Simulation summary

r²SCAN+rVV10 gives MgIn2Se4 (P21/m) a magnetic moment of 0.00 μB/atom.

DFT-r2SCAN predicts that Li3FeN2 (Ibam) has a magnetic moment of 0.00 μB/atom.